DFT results

[DFT-PBEsol] NbAgCoNi3 (space group R3m, No. 160): theoretical electronic band gap = 0.00 eV